Simulation summary

MACE-MPA-0 (machine-learned potential) gives Au2HgSiTe4 [I-42m] an enthalpy of formation of -0.1 eV atom⁻¹.
PET-MAD-S 1.6 (machine-learned potential) predicts that the Sc-Au-Zn compound Sc4AuZn3 [P4/mmm] has an enthalpy of formation of -0.5 eV atom⁻¹.
revTPSS predicts that MgCu2GeTeSe3 [Cm] (remark: doubtful: it includes the strain energy of another functional's geometry) has an enthalpy of formation of -0.4 eV atom⁻¹.
PBEsol predicts that Pd3Ni3CuAu2In3 [P-1] has an enthalpy of formation of -0.2 eV atom⁻¹.
N12 predicts that the lanthanum cobalt iridium germanide LaCoIrGe2 [I-4m2] has an enthalpy of formation of -0.8 eV atom⁻¹.
rev-vdW-DF2 gives the lanthanum copper indium oxide LaCu2InO4 [P-3m1] an enthalpy of formation of -1.8 eV atom⁻¹.
HSE06 gives NaPSSe2 [Immm] an enthalpy of formation of -0.5 eV atom⁻¹.
r²SCAN predicts that the indium aluminum phosphide In2Al5P7 [R3m] has an enthalpy of formation of -0.6 eV atom⁻¹.
PBEsol gives the Hf-Pt-Pd compound Hf2PtPd [Cmmm] (remark: doubtful: it relaxed to a cell whose proportions differ from the given one's by over 8%) an enthalpy of formation of -0.8 eV atom⁻¹.
HSE06 predicts that the Na-In-Bi compound Na2InBi [Cmcm] has an enthalpy of formation of -0.2 eV atom⁻¹.
LDA predicts that the rubidium yttrium thallium telluride RbY2TlTe4 [P-6m2] (remark: doubtful: it includes the strain energy of another functional's geometry) has an enthalpy of formation of -1.2 eV atom⁻¹.
rev-vdW-DF2 predicts that SrCO3 (strontium carbonate) [R3m] has an enthalpy of formation of -2.4 eV atom⁻¹. Measurements on SrCO3 (strontianite, Pnma) find a formation enthalpy of -2.532 eV/atom (298 K).
PET-OMAD-S+D3(BJ) (machine-learned potential) gives ZnSb2S [R3m] an enthalpy of formation of -0.2 eV atom⁻¹.
r²SCAN predicts that the Ru-Rh-Al compound RuRhAl [Cmcm] has an enthalpy of formation of -0.3 eV atom⁻¹.
SevenNet-0 (machine-learned potential) gives ordered Mg0.25Hg0.25Zn0.5Te0.25Se0.75 [Cm] an enthalpy of formation of -0.6 eV atom⁻¹.
r²SCAN gives the zirconium titanium ruthenium nitride ZrTiRuN3 [P312] an enthalpy of formation of -1.1 eV atom⁻¹.